DFT results

We ran r2SCAN+rVV10 on a Si atom (in SiH3; bonded to 3 H, and to Cl of the surface) of reacted Si2H6 (split into SiH3 (on Si) and ClH3Si (with Cl from the slab, with no bond to the surface)) on Si(111):Cl with a single Cl on every topmost Si atom (adsorbate coverage of 0.87 per nm²) (remark: other products may be lower) and found that its d(Si–H) is 1.48 Å, its length of the Si-Cl bond to the substrate is 2.06 Å and its z − z(top heavy atom of the adsorbate-free surface) is 3.3 Å.
We ran r2SCAN+rVV10 on a Si atom (in Cl2HSi; bonded to H and 2 Cl, and to O of the surface) of reacted SiH2Cl2 (split into Cl2H2OSi (with OH from the slab, with no bond to the surface) and H (on Ge)) on Ge(100)(2×1) with 0.5 ML OH and 0.5 ML H paired on each dimer, with OH confined to one side of the row (adsorbate coverage of 0.78 per nm²) (remark: other products may be lower) and found that its d(Si–H) is 1.47 Å, its d(Si–Cl) is 2.05 Å, its length of the Si-O bond to the substrate is 1.61 Å and its z − z(top heavy atom of the adsorbate-free surface) is 1.7 Å.